First-principles data

At the HSE06 hybrid DFT level, Ni2AgCu5 (C2/m) (-1% biaxial strain in the (010) plane) shows a D(E) averaged from about 0.2 eV below to about 0.2 eV above E$_{F}$ of 0.200 states/eV per atom, a spin polarisation near the Fermi level of -0.19 % and a maximum local spin moment of 1.052 μ_B.
According to HSE06 hybrid DFT, YTaBi2O8 (Immm) (remark: doubtful: it includes the strain energy of another functional's geometry) has a formation energy per atom of -2.04 eV per atom.